Simulation summary

| Formula | System | Method | Remark | Result |
|---|---|---|---|---|
| gaseous ZrCp(OH)2 | name: (cyclopentadienyl)dihydroxozirconium | ωB97X-D3(BJ) | - | shortest centre–ligand Zr–C bond distance 2.478 Å; maximum Zr–C distance (central atom to ligand) 2.532 Å; centre-to-ligand Zr–O distance 1.943 Å; min ∠(Cp–Zr–O) 120 °; max ∠(Cp–Zr–O) 124 °; ∠O–Zr–O 115 ° |
| gaseous ZrCp2I2 | - | PBE0-D3(BJ) | - | shortest Zr–C bond distance between the central atom and a ligand 2.477 Å; maximum Zr-C distance between the central atom and its ligands 2.530 Å; r(Zr-I) between the central atom and the ligand 2.815 Å; intrinsic atomic orbital partial charge on the central zirconium 1.06 e; Bader charge of the central Zr atom 2.01 e |
| gaseous ZrCpMe⁻ | quartet, anion of: (cyclopentadienyl)(methyl)zirconium | ωB97X-D3(BJ) | a ground state's spin is unsure | shortest centre–ligand Zr–C bond distance 2.347 Å; maximum Zr–C distance (central atom to ligand) 2.516 Å; angle subtended at Zr by C and the cyclopentadienyl ring centre 162 ° |
| gaseous ZrCpMe2⁻ | singlet, anion of: (cyclopentadienyl)dimethylzirconium | ωB97X-D3(BJ) | a ground state's spin is unsure | shortest centre–ligand Zr–C bond distance 2.301 Å; maximum Zr–C distance (central atom to ligand) 2.590 Å; ∠C–Zr–C 120 °; ∠(C–Zr–Cp)_min 112 °; widest C-Zr-Cp bond angle 128 ° |
| gaseous ZrCpCl2⁺ | singlet, cation of: dichloro(cyclopentadienyl)zirconium | ωB97X-D3(BJ) | - | shortest centre–ligand Zr–C bond distance 2.417 Å; maximum Zr–C distance (central atom to ligand) 2.454 Å; centre-to-ligand Zr–Cl distance 2.295 Å; ∠Cl–Zr–Cl 116 °; angle subtended at Zr by Cl and the cyclopentadienyl ring centre 119 ° |
| gaseous ZrCp2Me2 | - | PBE0-D3(BJ) | - | shortest Zr–C bond distance between the central atom and a ligand 2.268 Å; maximum Zr-C distance between the central atom and its ligands 2.544 Å; intrinsic atomic orbital partial charge on the central zirconium 1.31 e; Bader charge of the central Zr atom 2.10 e |
| gaseous ZrCp(NH2)2⁺ | singlet, cation of: diamido(cyclopentadienyl)zirconium | ωB97X-D3(BJ) | - | shortest centre–ligand Zr–C bond distance 2.450 Å; maximum Zr–C distance (central atom to ligand) 2.478 Å; centre-to-ligand Zr–N distance 1.998 Å; Cp–Zr–N bond angle 117 °; ∠N–Zr–N 114 ° |
| gaseous ZrCp(NH2)3 | name: triamido(cyclopentadienyl)zirconium | ωB97X-D3(BJ) | - | shortest centre–ligand Zr–C bond distance 2.492 Å; maximum Zr–C distance (central atom to ligand) 2.561 Å; centre-to-ligand Zr–N distance 2.057 Å; min ∠(Cp–Zr–N) 109 °; max ∠(Cp–Zr–N) 125 °; smallest ∠(N–Zr–N) 100 ° |
| gaseous ZrCp2Cl | name: chlorobis(cyclopentadienyl)zirconium | ωB97X-D3(BJ) | - | shortest centre–ligand Zr–C bond distance 2.462 Å; maximum Zr–C distance (central atom to ligand) 2.503 Å; d(Zr–Cl) 2.417 Å; angle subtended at Zr by Cl and the cyclopentadienyl ring centre 112 °; angle subtended at Zr by the centres of the cyclopentadienyl rings 136 ° |
| gaseous ZrCp2(NH2)2 | - | PBE0-D3(BJ) | - | shortest Zr–C bond distance between the central atom and a ligand 2.525 Å; maximum Zr-C distance between the central atom and its ligands 2.554 Å; r(Zr-N) between the central atom and the ligand 2.080 Å; intrinsic atomic orbital partial charge on the central zirconium 1.34 e; Bader charge of the central Zr atom 2.26 e |
| gaseous ZrCpBr3 | - | PBE0-D3(BJ) | - | shortest Zr–C bond distance between the central atom and a ligand 2.481 Å; maximum Zr-C distance between the central atom and its ligands 2.490 Å; r(Zr-Br) between the central atom and the ligand 2.505 Å; intrinsic atomic orbital partial charge on the central zirconium 1.15 e; Bader charge of the central Zr atom 2.17 e |
| gaseous ZrCp2Me⁻ | singlet, anion of: bis(cyclopentadienyl)(methyl)zirconium | ωB97X-D3(BJ) | a ground state's spin is unsure | shortest centre–ligand Zr–C bond distance 2.347 Å; maximum Zr–C distance (central atom to ligand) 2.550 Å; angle subtended at Zr by C and the cyclopentadienyl ring centre 110 °; angle subtended at Zr by the centres of the cyclopentadienyl rings 140 ° |
| gaseous Zr(allyl)Cl3⁻ | doublet, anion of: (allyl)trichlorozirconium | ωB97X-D3(BJ) | - | shortest centre–ligand Zr–C bond distance 2.336 Å; maximum Zr–C distance (central atom to ligand) 2.362 Å; shortest centre–ligand Zr–Cl bond distance 2.428 Å; maximum Zr–Cl distance (central atom to ligand) 2.460 Å; smallest ∠(Cl–Zr–Cl) 98 °; largest Cl–Zr–Cl bond angle 110 ° |
| gaseous Zr(MeCp)(NEt2)3 | - | PBE0-D3(BJ) | - | shortest Zr–C bond distance between the central atom and a ligand 2.555 Å; maximum Zr-C distance between the central atom and its ligands 2.572 Å; shortest Zr–N bond distance between the central atom and a ligand 2.053 Å; maximum Zr-N distance between the central atom and its ligands 2.079 Å; intrinsic atomic orbital partial charge on the central zirconium 1.35 e; Bader charge of the central Zr atom 2.32 e |
| gaseous Zr(CH2tBu)Cl3⁺ | doublet, rearranged, cation of: trichloro(neopentyl)zirconium | ωB97X-D3(BJ) | - | distance between the closest pair of zirconium and carbon atoms 2.483 Å; distance between the closest pair of zirconium and chlorine atoms 2.279 Å |
| gaseous Zr(allyl)Cl3 | - | PBE0-D3(BJ) | - | shortest Zr–C bond distance between the central atom and a ligand 2.389 Å; maximum Zr-C distance between the central atom and its ligands 2.470 Å; shortest Zr–Cl bond distance between the central atom and a ligand 2.324 Å; maximum Zr-Cl distance between the central atom and its ligands 2.356 Å; intrinsic atomic orbital partial charge on the central zirconium 1.29 e; Bader charge of the central Zr atom 2.28 e |
| gaseous [ZrPh4]2 | - | PBE0-D3(BJ) | - | shortest Zr–C bond distance between the central atom and a ligand 2.215 Å; maximum Zr-C distance between the central atom and its ligands 2.514 Å; intrinsic atomic orbital partial charge on the central zirconium 1.34 e; Bader charge of the central Zr atom 2.23 e; interatomic distance between the two central atoms 3.373 Å |
| gaseous ZrCp(OMe)3 | - | PBE0-D3(BJ) | - | shortest Zr–C bond distance between the central atom and a ligand 2.534 Å; maximum Zr-C distance between the central atom and its ligands 2.542 Å; r(Zr-O) between the central atom and the ligand 1.933 Å; intrinsic atomic orbital partial charge on the central zirconium 1.53 e; Bader charge of the central Zr atom 2.51 e |